Computed values

monoclinic CaGeCl<sub>4</sub> (C2/m, monoclinic) (on the lattice of CaSnCl4) was studied in r2SCAN-L, where its hole effective mass (harmonic mean over directions) equals 1.448 mₑ.
monoclinic C<sub>6</sub>Cl<sub>4</sub>O<sub>2</sub> (P2<sub>1</sub>/c, monoclinic) (+1.5% biaxial strain in the (001) plane, other dimensions held) was studied in rVV10 (remark: doubtful), where its hole effective mass (harmonic mean over directions) equals 2.425 mₑ.